DFT results

When Ba2BiSbO6 (space group C2/m) is calculated with DFT (PBEsol), the mean distance from Bi to its 6 nearest neighbours is 2.313 Å and the mean distance from Sb to its 6 nearest neighbours is 2.009 Å.